Calculated properties

Within r2SCAN+rVV10, a gain peak (mostly the antisymmetric N-H stretch of weakly hydrogen-bonded NH2 bonded to Hf and Si) in the infrared difference spectrum (after less before, reacting groups only, field normal to the surface, 20 cm-1 line width) of the step N-HfCl3* + N2H4 → N-HfCl2(NHNH2)* + HCl (earlier: HfCl4 binds at N-H and loses Cl as HCl) on β-Si3N4(0001) with 6.0 NH2/nm² and 6.0 NH/nm² (cell area 1.5 nm²) (remark: not checked against measurements; the product may have lower forms) is found to have an infrared intensity gained (per cell, as that of one line of the same height) of 10 km/mol.